Simulation summary

According to DFT-r2SCAN, Zr2Rh5Ga (No. 55) has a volume of 15 Å³ per atom.

At the r2SCAN+rVV10 level, Cd2ZnTe2Se (No. 44) shows a volume of 30 Å³ per atom.

According to r2SCAN+rVV10, HfZr2N3 (P-3m1) has a volume of 12 Å³ per atom.

At the DFT-HSE06 level, Mg2GaPN4 (No. 31) shows a volume of 11 Å³ per atom.

At the DFT-r2SCAN level, Ag2SiP2 (I-42d) shows a volume of 19 Å³ per atom.

At the r2SCAN+rVV10 level, NaNb6Te8 (P-3) shows a volume of 24 Å³ per atom.

At the DFT-r2SCAN level, PdTeI (No. 131) shows a volume of 30 Å³ per atom.

At the DFT-HSE06 level, Li2Sn(OH)6 (P21/c) shows a volume of 9 Å³ per atom.

At the r2SCAN+rVV10 level, Ni3Zn (No. 221) shows a volume of 11 Å³ per atom.

At the DFT-PBEsol level, La4Ir (No. 57) shows a volume of 31 Å³ per atom.

According to DFT-r2SCAN, Re2FeSn (F-43m) has a volume of 15 Å³ per atom.

At the r2SCAN+rVV10 level, VSe5 (No. 63) shows a volume of 24 Å³ per atom.

At the DFT-r2SCAN level, Li18AgTa17O36 (Amm2) shows a volume of 10 Å³ per atom.

At the DFT-HSE06 level, GaTa3O9 (No. 15) shows a volume of 17 Å³ per atom.

At the DFT-r2SCAN level, YCoSn (No. 62) (spin-restricted) shows a volume of 20 Å³ per atom.

According to DFT-r2SCAN, TiSn5O12 (No. 65) has a volume of 12 Å³ per atom.

At the DFT-r2SCAN level, Co3AlSi5 (No. 15) shows a volume of 13 Å³ per atom.

According to r2SCAN+rVV10, chalcopyrite CdSiAs2 (I-42d) has a volume of 24 Å³ per atom.

At the r2SCAN+rVV10 level, TiGeTe6 (C2/m) (no spin) shows a volume of 30 Å³ per atom.

At the DFT-r2SCAN level, ZrTaAs (No. 139) shows a volume of 18 Å³ per atom.

According to r2SCAN+rVV10, Cu3VTe2Se2 (No. 35) has a volume of 23 Å³ per atom.

According to HSEsol, Mg15SnTe8S8 (C2) has a volume of 27 Å³ per atom.

According to DFT-r2SCAN, CaGeN2 (No. 122) has a volume of 13 Å³ per atom.

At the DFT-r2SCAN level, NbO2 (I41/a) (no spin) shows a volume of 12 Å³ per atom.

At the DFT-r2SCAN level, TmPd6Bi (P4/mmm) (no spin) shows a volume of 17 Å³ per atom.

At the DFT-r2SCAN level, MnRuAs2 (No. 31) shows a volume of 16 Å³ per atom.

According to r2SCAN+rVV10, Zr5Sb3 (No. 193) has a volume of 22 Å³ per atom.

According to r2SCAN+rVV10, PaB4 (No. 127) (spin-restricted) has a volume of 10 Å³ per atom.

According to r2SCAN+rVV10, Ga2TeS2 (No. 9) has a volume of 24 Å³ per atom.

At the DFT-r2SCAN level, ScCoB4 (No. 55) shows a volume of 9 Å³ per atom.

According to DFT-r2SCAN, Ba2Zr7O16 (No. 148) has a volume of 13 Å³ per atom.

At the r2SCAN+rVV10 level, SrCa3Hf4O12 (Pm) shows a volume of 13 Å³ per atom.